Crystal & Symmetry & Method & Remark & Enthalpy of mixing ΔH_mix from the C2/c end members CuMoO4 and ZnMoO4 [meV per atom] \\
\hline
ZnCuMo2O8 & P-1, #2 & MACE-MPA-0 (machine-learned potential) & doubtful: the cell and its end members may not have kept one structure & 2.839 \\